ordered Al$_{0.5}$Ga$_{0.5}$N (space group P3m1), 2 + 2 superlattice by PBEsol => transverse sound velocity v$_t$ of the polycrystalline aggregate 4.887 km/s, Debye temperature from elastic constants 728.9 K
ScAlTe$_2$ (space group P$\bar{6}$m2), 2 + 2 superlattice by PBEsol => transverse sound velocity v$_t$ of the polycrystalline aggregate 2.434 km/s, Debye temperature from elastic constants 273.5 K
CsKBa$_2$Sb$_2$ (space group P$\bar{3}$m1), 1 + 1 superlattice by HSEsol => transverse sound velocity v$_t$ of the polycrystalline aggregate 1.793 km/s, Debye temperature from elastic constants 174.3 K
SnPbSb$_2$O$_4$ICl (space group Amm2), 1 + 1 superlattice by PBEsol (remark: doubtful: it relaxed to a cell whose proportions differ from the given one's by over 8%) => transverse sound velocity v$_t$ of the polycrystalline aggregate 1.856 km/s, Debye temperature from elastic constants 226.6 K
Ti2WAl2Ga (space group C2/m) by PBEsol => transverse sound velocity v$_t$ of the polycrystalline aggregate 3.679 km/s, Debye temperature from elastic constants 483.5 K
Ba$_2$AgIrS$_4$ (space group C2/m), 1 + 1 superlattice by PBEsol => transverse sound velocity v$_t$ of the polycrystalline aggregate 1.855 km/s, Debye temperature from elastic constants 212.2 K
Ga$_6$N$_3$P$_2$As (space group Pm) by SevenNet-0 (machine-learned potential) => transverse sound velocity v$_t$ of the polycrystalline aggregate 2.298 km/s, Debye temperature from elastic constants 299.1 K
Mo2Ni3Pt3 (space group R-3m), 1 + 1 superlattice by PBEsol => transverse sound velocity v$_t$ of the polycrystalline aggregate 2.620 km/s, Debye temperature from elastic constants 367.4 K
ordered Zr$_{0.5}$Ti$_{0.5}$Al$_3$ (space group I4mm), 1 + 1 superlattice by LDA => transverse sound velocity v$_t$ of the polycrystalline aggregate 4.827 km/s, Debye temperature from elastic constants 631.9 K